Calculated properties

When Ti on Hf's site next to interstitial H in HfZrO4 in Pc (polar orthorhombic phase, Hf and Zr in alternate (001) planes, charge 0, spin 1/2, about C1 symmetry, nucleus: Zr with 7 O at 2.04 to 2.26 Å, 3.33 Å from the atom with the most spin) is calculated with r²SCAN on HSE06 geometries (remark: not checked against measurements), the quadrupolar coupling constant of ⁹¹Zr is 16.3 MHz.
We ran HSE06 hybrid DFT on Al at the Zr position neighboring an O vacancy defect (Al_Zr–v_O) in monoclinic zirconia (charge 0, spin 1/2, on the O site with 3 Zr at a mean 2.09 Å, about C1 symmetry, nucleus: Zr with 6 O at 2.04 to 2.26 Å, with the most spin) (remark: not checked against measurements) and found that its quadrupolar coupling constant of ⁹¹Zr is -49.9 MHz and its quadrupolar asymmetry parameter ηQ is 0.58.